Crystal, Space group, Theory, Result
tetragonal Sr2Zn4InAl3, P-4m2, r2SCAN, density of electronic states at ε_F 0.37 per eV per atom
tetragonal SrPtCuGe2, I-4m2, r2SCAN, reflectance at 450 nm 40 %; reflectance at 550 nm 31 %; reflectance at 633 nm 47 %; reflectance at 650 nm 47 %
Sr3O2(AsO4), Cmc21, r2SCAN, m_e* 5.80 mₑ
Ti3PdO, Pm-3m, r2SCAN, absorption cross section per unit volume of a small sphere in water from 400 to 700 nm 16 μm²/μm³; absorption cross section per unit volume of a small sphere in water from 700 to 1350 nm 4.8 μm²/μm³